{"formula": "PdPt2S3", "sg": "Cmc21", "xc": "PET-MAD-S 1.6 (machine-learned potential)", "volume [Å³/atom]": 17.7}
{"formula": "rhombohedral Cd2SSe", "sg": "R-3m", "case": "-0.8% isotropic strain within the (0001) plane", "xc": "PET-OMat-S (machine-learned potential)", "volume [Å³/atom]": 22.1}